Simulation summary

Calculations on polar o-HfO2 co-doped on the cation sublattice with Y (3.12%) and V (3.12%) (stress-free, one quasi-random Hf30YVO64 cell, single domain, axis 1 the long one and 3 along the polarization as counted from fluorite) with LDA (remark: not checked against measurements) yield a piezoelectric tensor component e33 of -2.36 C m⁻², a piezoelectric tensor component e31 of -3.02 C m⁻², a piezoelectric tensor component e32 of -2.38 C m⁻², a piezoelectric tensor component e15 of -0.49 C m⁻² and a piezoelectric tensor component e24 of 0.47 C m⁻². Calculations on Cd-substituted wurtzite ZnS (16.7% cation-site substitution) (stress-free, one quasi-random Zn40Cd8S48 cell, single domain) with r2SCAN (remark: not checked against measurements) yield a piezoelectric tensor component e33 of 0.23 C m⁻², a piezoelectric tensor component e31 of -0.17 C m⁻², a piezoelectric tensor component e15 of -0.13 C m⁻² and a piezoelectric stress constant e31,f of a clamped thin film of -0.24 C m⁻². Calculations on polar o-Hf0.5Zr0.5O2 co-doped on the cation sublattice with Al (3.12%) and P (3.12%) (stress-free, one quasi-random Hf15Zr15AlPO64 cell, single domain, axis 1 the long one and 3 along the polarization as counted from fluorite) with LDA (remark: not checked against measurements) yield a piezoelectric tensor component e33 of -1.41 C m⁻², a piezoelectric tensor component e31 of -1.11 C m⁻², a piezoelectric tensor component e32 of -1.33 C m⁻², a piezoelectric tensor component e15 of -0.16 C m⁻² and a piezoelectric tensor component e24 of 0.71 C m⁻². Calculations on GaN (wurtzite), Zn content 25% and Ge content 25% of cation sites (stress-free, one quasi-random Ga24Zn12Ge12N48 cell, single domain) with r2SCAN (remark: not checked against measurements) yield a piezoelectric tensor component e33 of 0.63 C m⁻², a piezoelectric tensor component e31 of -0.35 C m⁻², a piezoelectric tensor component e15 of -0.25 C m⁻² and a piezoelectric stress constant e31,f of a clamped thin film of -0.51 C m⁻². Calculations on HfO2 (polar orthorhombic Pca2₁) doped with La on 12.5% of the cation sublattice and charge-balanced by vacancies on 3.12% of O sites ((001) film at +2% biaxial strain, one quasi-random Hf28La4O62 cell, single domain, axis 1 the long one and 3 along the polarization as counted from fluorite) with LDA (remark: not checked against measurements; the polar phase is strongly distorted) yield a piezoelectric tensor component e33 of -1.19 C m⁻², a piezoelectric tensor component e31 of -1.49 C m⁻², a piezoelectric tensor component e32 of -1.40 C m⁻², a piezoelectric tensor component e15 of -0.17 C m⁻² and a piezoelectric tensor component e24 of 0.51 C m⁻². With HSE06, we obtain for polar orthorhombic (Pca21) Hf0.5Zr0.5O2 with Si on 3.12% of the cation sites and Ce on 3.12% of the cation sites (stress-free, one quasi-random Hf15Zr15SiCeO64 cell, single domain, axis 1 the long one and 3 along the polarization as counted from fluorite) (remark: not checked against measurements) a piezoelectric tensor component e33 of -1.14 C m⁻², a piezoelectric tensor component e31 of -1.87 C m⁻², a piezoelectric tensor component e32 of -1.56 C m⁻², a piezoelectric tensor component e15 of -0.24 C m⁻² and a piezoelectric tensor component e24 of 0.67 C m⁻². With r2SCAN, we obtain for Gd,F-codoped polar orthorhombic Hf0.5Zr0.5O2 (Pca2₁) with Gd on 12.5% of cation sites and F on 6.25% of anion sites (stress-free, one quasi-random Hf14Zr14Gd4O60F4 cell, single domain, axis 1 the long one and 3 along the polarization as counted from fluorite) (remark: not checked against measurements) a piezoelectric tensor component e33 of -1.27 C m⁻², a piezoelectric tensor component e31 of -1.50 C m⁻², a piezoelectric tensor component e32 of -1.40 C m⁻², a piezoelectric tensor component e15 of -0.22 C m⁻² and a piezoelectric tensor component e24 of 0.64 C m⁻². With HSE06, we obtain for arsenic-substituted AlN in the wurtzite structure at an anion-site concentration of 2.08% (stress-free, Al48N47As cell, single domain) (remark: not checked against measurements) a piezoelectric tensor component e33 of 1.54 C m⁻², a piezoelectric tensor component e31 of -0.58 C m⁻², a piezoelectric tensor component e15 of -0.32 C m⁻² and a piezoelectric stress constant e31,f of a clamped thin film of -1.03 C m⁻². With LDA, we obtain for Hf0.75Zr0.25O2 (polar orthorhombic Pca2₁) doped with Ba on 6.25% of the cation sublattice and charge-balanced by vacancies on 3.12% of O sites (stress-free, one quasi-random Hf23Zr7Ba2O62 cell, single domain, axis 1 the long one and 3 along the polarization as counted from fluorite) (remark: not checked against measurements) a piezoelectric tensor component e33 of -1.69 C m⁻², a piezoelectric tensor component e31 of -1.21 C m⁻², a piezoelectric tensor component e32 of -1.78 C m⁻², a piezoelectric tensor component e15 of -0.19 C m⁻² and a piezoelectric tensor component e24 of 0.53 C m⁻². Calculations on polar orthorhombic HfO2 (No. 29) with 3.12% of the anions replaced by N and 1.56% of the O sites vacant to balance charge ((001) film at -2% biaxial strain, Hf32O61N2 cell, single domain, axis 1 the long one and 3 along the polarization as counted from fluorite) with r2SCAN+rVV10 (remark: not checked against measurements) yield a piezoelectric tensor component e33 of -0.54 C m⁻², a piezoelectric tensor component e31 of -0.72 C m⁻², a piezoelectric tensor component e32 of -1.34 C m⁻², a piezoelectric tensor component e15 of 0.01 C m⁻² and a piezoelectric tensor component e24 of 0.75 C m⁻². Calculations on La–Ti co-doped polar o-phase Hf0.5Zr0.5O2 (Pca2_1) with La on 12.5% and Ti on 6.25% of cation sites, compensated by vacancies on 3.12% of O sites (stress-free, one quasi-random Hf13Zr13La4Ti2O62 cell, single domain, axis 1 the long one and 3 along the polarization as counted from fluorite) with PBEsol (remark: not checked against measurements; functionals disagree widely) yield a piezoelectric tensor component e33 of -0.02 C m⁻². Calculations on Sc-substituted wurtzite Zn0.67Mg0.33O (cation-site fraction 12.5%) with compensating cation vacancies (cation-site fraction 6.25%) (stress-free, one quasi-random Zn23Mg16Sc6O48 cell, single domain) with HSE06 (remark: not checked against measurements; functionals disagree widely) yield a piezoelectric tensor component e33 of 1.99 C m⁻².